Simulation summary

Crystal  Symmetry  Method  Remark  Result
Ti3Rh  Pm-3n, cubic  GGA-PBEsol  without LO-TO splitting  highest optical phonon frequency at Γ 312 cm⁻¹
Zn2SSe  P3m1  GGA-PBEsol  -  softest optical mode frequency at q = 0 (negative if unstable) 60.08 cm⁻¹; κ_l,avg (300 K) 16.88 W/(m K); lattice contribution to the thermal conductivity normal to the c axis at room temperature 17.28 W/(m K); phonon thermal conductivity along the c-axis at room temperature 16.09 W/(m K); orientation-averaged phonon thermal conductivity at room temperature for isotopically pure material 17.69 W/(m K)